DFT results

Bi/1H-WS2 monolayer with one upper-face S monovacancy (one Bi atom, no substrate) / rev-vdW-DF2 on r²SCAN+rVV10 geometries (remark: not checked against measurements) / barrier to pass through the sheet from where it lands (from above): 9.24 eV / barrier to pass through the sheet from where it lands (from below): 6.76 eV
WSSe/WSe2 heterobilayer with AbA CbC stacking (top layer S-W-Se from the bottom up), site letters run upward, cations lowercase and anions uppercase, layers constrained to equal in-plane lattice constants / LDA (remark: not checked against measurements) / valence band maximum relative to the vacuum above: -4.742 eV / conduction band minimum relative to the vacuum above: -3.634 eV
bare β-Ga2O3(010), reaction Ga* + 3 HCl(g) + 2 pyridine(g) → Ga vacancy holding 3 H + GaCl3(py)2(g) (py = pyridine) at a top Ga atom (originally bonded to 3 O), 1.37 nm² cell / RPBE//r²SCAN+rVV10 (remark: not checked against measurements; the surface is metastable, as it has a lower form) / overall reaction energy per atom removed: -5.03 eV
TiN(111) with a full monolayer of O at the next-layer N lattice sites and 1/3 ML H bonded to O, MoOF4 adsorbed, surface cell area 0.93 nm² / r²SCAN+rVV10 (remark: crowded by its periodic images; the adsorbed molecule is an ion) / shortest distance from the molecule's F to the surface's H: 1.55 Å / elongation of the molecule's most stretched Mo-F bond on adsorption: 6 % / net Bader charge of the adsorbed molecule: -0.68 e
surface dissociation step CH2CCHCCH* + * → CH2CCHCC* + H* on Al/Ni-terminated NiAl(110) / rev-vdW-DF2 / C-H distance in the transition state (breaking bond): 1.61 Å / magnitude of the transition state's imaginary frequency (rigid slab): 820 cm-1 / net Bader charge on the adsorbate in the transition state: -2.21 e / zero-point correction to the forward barrier: -0.13 eV
gas-phase dissociative ionization e⁻ + Ru(C6H6)(cod) → Ru(cod)⁺ + C6H6 + 2 e⁻, cod: 1,5-cyclooctadiene / r²SCAN-D4//ωB97X-D3(BJ) (remark: not checked against measurements) / thermochemical threshold energy at 0 K: 8.54 eV
pristine platinum (111) surface, one impact of a neutral 6.8 eV Xe atom, target at 0 K, bombarded at 45° to the normal, line of incidence 1.63 and 1.95 Å from two Pt atoms in the top surface plane, depth zero at the highest host atom, negative on the vacuum side / r²SCAN molecular dynamics (remark: one trajectory, not a mean) / gain in potential energy (at 1.3 fs): -0.06 eV / gain in potential energy (at 24 fs): -0.10 eV / gain in potential energy (at 44.4 fs): -0.12 eV / gain in potential energy (at 64.8 fs): -0.04 eV / gain in potential energy (at 85.5 fs): 0.36 eV / gain in potential energy (at 107.2 fs): 1.33 eV
Ni2Ge (P63/mmc), r2SCAN structure / HSE06 + Boltzmann transport with a constant mean free path (remark: the same calculation in r2SCAN missed its lab check; the lattice has imaginary phonons at 295 K in one or more functionals) / ordinary weak-field Hall coefficient at 295 K (negative if electron-like) (field along a): 0.716 ×10⁻¹⁰ m³/C / ordinary weak-field Hall coefficient at 295 K (negative if electron-like) (field along c): 1.08 ×10⁻¹⁰ m³/C / ordinary weak-field Hall coefficient at 295 K (negative if electron-like) (averaged over directions): 0.836 ×10⁻¹⁰ m³/C